Within PBEsol on HSE06 geometries, the point defect As<sub>Ga</sub> in GaN (charge +1, spin 1/2, about C3v symmetry, nucleus: Ga with 4 N at 1.95 Å, 3.03 Å from the atom with the most spin) (remark: this charge is never the stable one) is found to have a ⁶⁹Ga quadrupole coupling constant of 2.04 MHz and a ∫(ρ↑ − ρ↓) dV over the atom's Voronoi cell of 0.004 electrons.

The point defect Mn<sub>Ga</sub> in beta-Ga<sub>2</sub>O<sub>3</sub> (charge 0, spin 2, on the Ga site with 6 O at a mean 2.00 Å, about C1 symmetry, nucleus: Ga with 6 O at 1.94 to 2.07 Å, 3.06 Å from the atom with the most spin, mean of 2 alike) was studied in PBEsol on HSE06 geometries, where its ⁶⁹Ga quadrupole coupling constant equals 10.4 MHz and its ∫(ρ↑ − ρ↓) dV over the atom's Voronoi cell equals 0.004 electrons.

Within r2SCAN on HSE06 geometries, the point defect N<sub>O</sub> in InGaZnO<sub>4</sub> (P2/m) (Ga and Zn ordered in rows, charge +1, spin 1, on the O site with 2 Ga and 2 Zn at a mean 1.99 Å, about Cs symmetry, nucleus: Ga with 4 O at 1.84 to 1.88 Å, 2.67 Å from the atom with the most spin) (remark: this charge is never the stable one) is found to have a ⁶⁹Ga quadrupole coupling constant of -8.10 MHz and a ∫(ρ↑ − ρ↓) dV over the atom's Voronoi cell of -0.002 electrons.